[PBEsol] GeSiCSn (11-20) surface (R3m, #160), slab thickness = 3.8 Å (remark: doubtful: it includes the strain energy of another functional's geometry): γ_surf = 0.91 J m⁻²
[LDA] ordered Ge1.5Si1.5N4 (Pm, #6): formation energy = -0.96 eV/atom
[PBEsol] Si3Ge2Sn (P3m1), neutral Sn vacancy, 24-atom cell, from the pure elements: formation enthalpy = 1.63 eV
[r2SCAN] In2AlAsSb2 (P3m1), Sn substituting for Sb (next to 1 Al and 3 In), 1 in 8 (remark: doubtful): substitution energy = 0.86 eV
[PBE] CoNiGeSi (010) surface (Pmc2_1, #26), slab thickness = 5.7 Å: density of states within about 0.2 eV of the Fermi energy = 0.440 states/eV per atom
[PET-MAD-S 1.6 (machine-learned potential)] Lu3Sc2N5 (R-3m): formation energy = -2.16 eV/atom
[PBEsol] B2 YRh (Pm-3m): density of states within about 0.4 eV of the Fermi energy = 0.443 states/eV per atom
[PBEsol] Ge2NbTiO8 (C222, #21): V/N = 11.5 Å3/atom
[HSE06] Sb2SeTe2, bromine substitutional on selenium in a sheet, +0.75% in-plane biaxial strain, 25% Br doping: theoretical maximum bandgap in the neighbourhood of the Fermi energy = 0.993 eV, theoretical HOMO-LUMO gap = 0.000 eV
[AM05] YCo3B2 (P6/mmm, #191), neutral vacancy on the yttrium sublattice, simulation box of 36 atoms: density of states within about 0.4 eV of the Fermi energy = 0.732 states/eV per atom
[MACE-MPA-0+D3(BJ) (machine-learned potential)] rutile titania (100) surface (P4_2/mnm, #136), slab thickness = 4.6 Å: γ_surf = 0.98 J m⁻²; vs measured: TiO2 (rutile, P42/mnm): mean surface energy = 2.2 J/m² (surface enthalpy)
[LDA] hcp gold (0001) surface, slab thickness = 17.1 Å (remark: doubtful: it includes the strain energy of another functional's geometry): γ_surf = 1.48 J m⁻²; vs measured: Au (Fm-3m): mean surface energy = 1.35 J/m² (solid-vapor interface)
[r2SCAN] W2MoSi6 (001) surface (C222, #21), slab thickness = 6.6 Å: average nearest-neighbour interatomic distance = 2.511 Å, film thickness measured between the outermost atomic centers = 4.485 Å, closest atom–atom distance = 2.442 Å
[PBEsol] ordered In0.5Ga0.5P0.5Sb0.5 (R3m, #160): cell length a = 4.213 Å, unit-cell parameter c = 21.13 Å, mass density = 5.174 g cm⁻³, average nearest-neighbour interatomic distance = 2.552 Å, closest atom–atom distance = 2.513 Å
[PET-OMat-S (machine-learned potential)] TaNbC (P3m1, #156), neutral vacancy on the carbon sublattice, 27-atom host supercell, chemical potentials taken from the elemental phases: formation enthalpy = 2.79 eV
[LAK] WMoTeS3, sheet (remark: doubtful: it includes the strain energy of another functional's geometry): formation energy = -0.66 eV/atom